When the Pd(N) defect in tetragonal TiAlN2 (space group No. 141) (chemically ordered alloy) is calculated with optB86b-vdW on r²SCAN geometries (remark: not checked against measurements), the solution energy (against bulk Pd and N2) is 8.10 eV.

When the K(Ta) defect in trigonal Ta2N (ditantalum nitride) (space group No. 162) is calculated with optB86b-vdW on r²SCAN geometries (remark: not checked against measurements), the solution energy (against bulk K and bulk Ta) is 5.09 eV.